Computed values

NbGa (space group Cmcm) (-1.5% biaxial strain in the (010) plane) was studied in PBEsol (remark: without LO-TO splitting), where its highest phonon wavenumber at q = 0 (without LO–TO splitting) equals 317 cm⁻¹. Within PBEsol, HfNb5Pd2 (space group Immm, orthorhombic) (+2% (100) biaxial strain) (remark: without LO-TO splitting) is found to have a highest phonon wavenumber at q = 0 (without LO–TO splitting) of 217 cm⁻¹. Li2CdSnS4 (space group I-42m, tetragonal) (+3% biaxial strain parallel to (001), zero out-of-plane strain) was studied in r2SCAN (remark: without LO-TO splitting), where its highest phonon wavenumber at q = 0 (without LO–TO splitting) equals 330 cm⁻¹. MgAl2HfO6 (space group R3) (on the lattice of MgGa2HfO6) was studied in HSE06 (remark: without LO-TO splitting), where its highest phonon wavenumber at q = 0 (without LO–TO splitting) equals 661 cm⁻¹.